{"compound": "thermal ALD of Mo on Mo(110) from Mo(N(CH3)2)4, then AlH3(N(CH3)3)", "system": "doses: 10 Pa for 2 s then 100 Pa for 10 s, with 5 s purges", "method": "a mean-field microkinetic model on rev-vdW-DF2 (worse than guessing on published processes)", "remark": "this model missed its lab check; the model has no sink for the precursor's carbon, so any that stays limits growth; saturation is unsure, as dense layers rebuild the surface; the cycles deposit an excess of the co-reactant's metal, with solid AlN favoured; the co-reactant alone keeps depositing its own metal", "net Mo growth per cycle (100 °C) [atoms/nm²]": 0.00, "net Mo growth per cycle (200 °C) [atoms/nm²]": 0.00, "net Mo growth per cycle (300 °C) [atoms/nm²]": 0.059}